A Sb(Sn) center in Ba₂Ga₃Sn (Pmm2) (substituted fraction x = 1/4) was studied in HSE06, where its density of states within about 0.4 eV of the Fermi level equals 0.371 states/eV per atom.
ordered Ga₂P₀.₅Sb₀.₅Bi (P4̄2m) was studied in rMS-RPBEl, where its density of states within about 0.4 eV of the Fermi level equals 0.090 states/eV per atom.
Within r2SCAN, a neutral Zr(Al) center in ZrTa₂Al₄ (I4/mmm) (calculated in a cell of 28 atoms) is found to have a density of states within about 0.4 eV of the Fermi level of 0.480 states/eV per atom.
A neutral Pt(Rh) center in RhPtPdSn (Pmmm) (calculated in a cell of 32 atoms) was studied in HSE06, where its density of states within about 0.4 eV of the Fermi level equals 0.576 states/eV per atom.
A Tl(Ga) center in ordered Ba₀.₅Ca₀.₅ZnGa (P3̄m1) (substituted fraction x = 1/8) was studied in LDA, where its density of states within about 0.4 eV of the Fermi level equals 0.516 states/eV per atom.
Within vdW-DF-C09, a Zn(Au) center in PdAu (C2/m) (substituted fraction x = 1/18) is found to have a density of states within about 0.4 eV of the Fermi level of 0.840 states/eV per atom.
A neutral V(Sn) center in Sc₂Pd₂Sn (R3̄m) (calculated in a cell of 35 atoms) was studied in r2SCAN+D3(BJ)-ATM, where its density of states within about 0.4 eV of the Fermi level equals 0.381 states/eV per atom.
Within PBEsol, Sn substituting for V in B2 VRu (Pm-3m) (1 in 16) is found to have a density of states within about 0.4 eV of the Fermi level of 1.501 states/eV per atom.
Within rVV10, a neutral Hᵢ center in RbO₈ (P4/mmm) (calculated in a cell of 36 atoms) is found to have a density of states within about 0.4 eV of the Fermi level of 0.500 states/eV per atom.
Within OFR2, a neutral Auᵢ center in Sr₂Au₃Zn₄Al (P4̄m2) (calculated in a cell of 30 atoms) is found to have a density of states within about 0.4 eV of the Fermi level of 0.430 states/eV per atom.
Within HSE03, a Pd(Nb) center in δ′-niobium nitride (P6₃/mmc) (substituted fraction x = 1/18) is found to have a density of states within about 0.4 eV of the Fermi level of 0.157 states/eV per atom.
An Ag(Pd) center in ScPdNi₂ (P4/mmm) (substituted fraction x = 1/8) was studied in EV93, where its density of states within about 0.4 eV of the Fermi level equals 0.843 states/eV per atom and its largest spin moment on one atom equals 0.235 μB.
Within N12, Pd₄PtNiGe₃ (P1) is found to have a density of states within about 0.4 eV of the Fermi level of 0.270 states/eV per atom.
Within PBEsol, ordered Ti₂Ga₀.₅Al₀.₅N (P6̄m2) is found to have a density of states within about 0.4 eV of the Fermi level of 0.434 states/eV per atom.
A neutral V(Sn) center in Ca₂ZnSn (P4/mmm) (calculated in a cell of 32 atoms) was studied in r2SCAN+D3(BJ)-ATM, where its density of states within about 0.4 eV of the Fermi level equals 0.439 states/eV per atom.
Within LDA, a Se(S) center in Y₈CTe₃S₃ (R3̄m) (substituted fraction x = 1/6) is found to have a density of states within about 0.4 eV of the Fermi level of 0.464 states/eV per atom.
Within HSE06, a neutral V(Ir) center (next to 11 Ir and 1 Nb) in NbIr₈ (I4/mmm) (calculated in a cell of 27 atoms) is found to have a density of states within about 0.4 eV of the Fermi level of 0.700 states/eV per atom.
Within r2SCAN, Fe₆CoGe (P4/mmm) is found to have a density of states within about 0.4 eV of the Fermi level of 0.533 states/eV per atom, a spin polarisation near the Fermi level of -39.91 % and a largest spin moment on one atom of 2.802 μB.
Y₃Zn₂Si₄ (C2/m) was studied in HSE06, where its density of states within about 0.4 eV of the Fermi level equals 0.245 states/eV per atom.
Within TM, a Pt(Y) center in AlB2-type yttrium diboride (substituted fraction x = 1/18) is found to have a density of states within about 0.4 eV of the Fermi level of 0.312 states/eV per atom.
Within r2SCAN-L, an Ag(Ni) center (site 1 of 2) in Hf₂TiPd₂Ni₂Sb₄ (P1) (substituted fraction x = 1/6) is found to have a density of states within about 0.4 eV of the Fermi level of 0.414 states/eV per atom.
TiCr (P6₃/mmc) was studied in r2SCAN+rVV10, where its density of states within about 0.4 eV of the Fermi level equals 1.260 states/eV per atom.
A Fe(Ni) center (15-fold site) in Ni₅B₃ (Fmmm) (substituted fraction x = 1/20) was studied in r2SCAN, where its density of states within about 0.4 eV of the Fermi level equals 0.478 states/eV per atom, its spin polarisation near the Fermi level equals -3.98 %, its net spin moment of the cell equals 1.678 μB and its largest spin moment on one atom equals 2.001 μB.
A Tl(In) center (11-fold site) in Pt₂In₃ (P3̄m1) (substituted fraction x = 1/18) was studied in MS-PBEl, where its density of states within about 0.4 eV of the Fermi level equals 0.249 states/eV per atom.
Hf2Zr4PtAu3Ni2Al6 (Cm) was studied in LDA, where its density of states within about 0.4 eV of the Fermi level equals 0.532 states/eV per atom.
ordered Zr₀.₅Ti₀.₅Pd (P4/mmm) was studied in HSE06, where its density of states within about 0.4 eV of the Fermi level equals 0.679 states/eV per atom.
Within BLYP, a Zr(Y) center in LaYOs₄ (F4̄3m) (substituted fraction x = 1/4) is found to have a density of states within about 0.4 eV of the Fermi level of 1.083 states/eV per atom.
Within r2SCAN+D3(BJ), a neutral Ag(Cu) center in Ag₂Cu (P4/mmm) (calculated in a cell of 24 atoms) is found to have a density of states within about 0.4 eV of the Fermi level of 0.255 states/eV per atom.
YMn₂Ga₂C (P4/mmm) was studied in PBEsol, where its density of states within about 0.4 eV of the Fermi level equals 0.583 states/eV per atom, its spin polarisation near the Fermi level equals -20.17 % and its largest spin moment on one atom equals 0.878 μB.
CdHgOSe (Pca2₁) was studied in PBEsol, where its density of states within about 0.4 eV of the Fermi level equals 0.237 states/eV per atom, its shear modulus (Hill average) equals 12.95 GPa, its Young's modulus (Hill average) equals 36.27 GPa, its Poisson's ratio (Hill average) equals 0.401, its longitudinal speed of sound in a polycrystal equals 3.124 km/s and its transverse speed of sound in a polycrystal equals 1.271 km/s.
LaOs₂B₂ (Fddd) was studied in PBEsol, where its density of states within about 0.4 eV of the Fermi level equals 0.446 states/eV per atom.
A neutral V(Mo) center (site 3 of 3) in TiMo₃S₆Te₂ (P1) (calculated in a cell of 24 atoms) was studied in LDA (remark: doubtful: the cell, or its vacuum, may be too small for this result), where its density of states within about 0.4 eV of the Fermi level equals 0.574 states/eV per atom.